Simulation summary

Calculations on kesterite Cu$_{2}$ZnSnSe$_{4}$ with optB88-vdW yield a theoretical gap between filled and empty levels of 0.032 eV.
With DFT-HSE06, we obtain for a neutral P monovacancy in NaGeP in R3m, #160 (48-atom cell) a theoretical gap between filled and empty levels of 0.000 eV.